Computed values

Q: What does GGA-PBE give for CaPt2Al9 (P6/mmm) (+2% biaxial strain in the (0001) plane)?
A: The density of states within about 0.4 eV of the Fermi energy is 0.375 states/eV per atom, the strain energy per atom is 8.411 meV atom⁻¹ and the mean in-plane stress σ∥ (positive = tensile) is 2.980 GPa.

Task: estimate the rVV10 result for trigonal WAu8SSe6 (#156) (using the In8WSSe6 cell parameters).
Answer: density of states within about 0.4 eV of the Fermi energy 0.760 states/eV per atom

Task: estimate the GGA-PBE result for Li2Fe2PAs (P4mm) (spins alternating (001) planes).
Answer: density of states within about 0.4 eV of the Fermi energy 0.557 states/eV per atom, max. atomic spin moment ms 0.000 μB and energy difference E − E(FM start) 2.37 meV per Fe atom

Q: What does r2SCAN+rVV10 give for hexagonal ScBN2 (#187) (using the AlBN2 cell parameters) (remark: doubtful)?
A: The density of states within about 0.4 eV of the Fermi energy is 0.327 states/eV per atom.

Q: What does GGA-PBEsol give for orthorhombic Sn2Ni8ZrBa (#65) (uniaxial [100] strain of -2.25%)?
A: The density of states within about 0.4 eV of the Fermi energy is 0.966 states/eV per atom.

Task: estimate the r2SCAN+rVV10 result for trigonal In5Ag4Au3 (#156) (+1% (0001) biaxial strain).
Answer: density of states within about 0.4 eV of the Fermi energy 0.333 states/eV per atom

Task: estimate the r2SCAN+rVV10 result for trigonal Bi7AsSe4 (#156) (shear strain of +1.5% between the [1-100] and [0001] directions).
Answer: density of states within about 0.4 eV of the Fermi energy 0.365 states/eV per atom

Task: estimate the LAK result for orthorhombic Ti3ZrSi8 (#38) (+1.6% strain along the [010] axis, no transverse cell relaxation).
Answer: density of states within about 0.4 eV of the Fermi energy 0.268 states/eV per atom